DFT results

MACE-MPA-0+D3(BJ) (machine-learned potential) predicts that an ultrathin sheet of In2SeS (R3m) (2-layer slab) has a cleavage energy Ecl of 0.28 J m-2.